hexagonal La$_{2}$O$_{3}$, substitutional iron impurity at the lanthanum site (FeLa), charge +3, spin 2, about C1 symmetry, nucleus: La with 7 O at 2.31 to 2.71 Å, 6.01 Å from the atom with the most spin | DD-PBE0 on HSE06 geometries (remark: hardly checked against measurements for such a metal; this charge is never the stable one; a lower, rearranged state exists; the isotropic part lacks core polarization) | isotropic part of the ¹³⁹La hyperfine tensor: 1.01 MHz | axial component T of the ¹³⁹La A-tensor (A∥ = a$_{iso}$ + 2T): 8.54 MHz
4H-SiC, vacancy-sulfur pair (VC–SC), 4H polytype, charge +2, on the C site with 4 Si at 1.89 Å and the C site with 4 Si at 1.88 to 1.90 Å, atom: Si with 2 C at 1.87 Å, 1 S at 2.39 Å and 1 Si at 2.42 Å, 1.6 Å from the defect | r2SCAN ΔSCF (remark: such values missed their lab check; the frozen core may make Si's shifts 10 to 20% too large) | ΔE$_{B}$(Si 2p) relative to the same site in the perfect lattice: 0.81 eV | Si 2p core-level binding energy shift relative to the average over Si sites in the perfect crystal: 0.83 eV | Si 2p BE shift due to initial-state effects, relative to the same lattice site in the pristine bulk: 1.26 eV | core-hole screening component of the silicon 2p XPS chemical shift vs. the same crystallographic site in the defect-free crystal: -0.45 eV
gas-phase protolysis Ta((CH3)3CN)(N(CH3)2)3 + H2O2 → Ta((CH3)3CN)(N(CH3)2)2(OOH) + HN(CH3)2 | transition-state theory with Eckart tunneling on r2SCAN-D4//ωB97X-D3(BJ) (remark: the same calculation in ωB97M-V missed its lab check on rates; part of the path wasn't followed, so the barrier may be higher; overstated, as the saddle lies below the reactants) | log₁₀[k$_{∞}$(100 °C)/(cm³ molec⁻¹ s⁻¹)]: -9.6 | log₁₀[k$_{∞}$(200 °C)/(cm³ molec⁻¹ s⁻¹)]: -10.5 | log₁₀[k$_{∞}$(300 °C)/(cm³ molec⁻¹ s⁻¹)]: -11.2 | log₁₀[k$_{∞}$(400 °C)/(cm³ molec⁻¹ s⁻¹)]: -11.7
bare monoclinic HfO2(-111), C atom (bonded to 3 H and C) of intact adsorbed BuSH, coverage 0.76 per nm² | PBEsol ΔSCF on r2SCAN+rVV10 geometries (remark: its lab check passed, but had no case like this) | BE(C 1s) relative to E$_{vac}$ of the surface prior to adsorption (single-line experimental calibration): 289.76 eV
(0001)-oriented wurtzite Al$_{0.67}$Sc$_{0.33}$N between short-circuited titanium-terminated TiN(111) electrodes, 8 cation planes thick, ordered alloy with zigzag chains of the rarer cation, rock-salt TiN strained to fit the film, abrupt single-domain model, with Nb in place of the metal of the electrode's first plane at its top interface, polarized away from the top interface, planes counted from the interface that the polarization points away from | r2SCAN+rVV10 (remark: not checked against measurements; the electrode is strained by up to 5.6%) | N(E$_{F}$) in cation plane 7: 0.0083 per eV per cation | N(E$_{F}$) in cation plane 8: 0.034 per eV per cation
a 4-atom Mg cluster on bare GaN(10-10), lowest form found, unreacted with the surface | r2SCAN+rVV10 (remark: this method missed its lab check; the intact adatom is only metastable) | cluster binding energy per atom vs. separated adatoms on the surface (positive = bound): 0.06 eV | dissociation energy for loss of one atom as an isolated adatom: 0.01 eV
cubic Y2O3 (space group Ia-3), N on O's site next to a vacancy of Y, charge 0, spin 1, on the Y site with 6 O at a mean 2.28 Å, about C1 symmetry, nucleus: O with 4 Y at 2.29 to 2.31 Å, 3.71 Å from the atom with the most spin | r2SCAN on HSE06 geometries (remark: the sign means little, as η is near 1) | ¹⁷O quadrupole coupling constant: 0.91 MHz
Si$_{0.5}$Ge$_{0.5}$(100)-(2×1):H, one H per dimer atom, with an added O areal density of 6.5 nm⁻², recoil ejection of SiO from the surface, kick along the outward normal to the group SiO as a whole with ligands that it shared with its neighbours, which has 2 Si-Si, 1 Si-Ge and 1 O-Si bonds to the surface and whose Si lies 3.56 Å below the highest atom, 1.22 nm² cell at 0 K | r2SCAN+rVV10 on r2SCAN geometries (remark: not checked against measurements) | unrelaxed removal energy of neutral SiO (all atoms fixed): 7.99 eV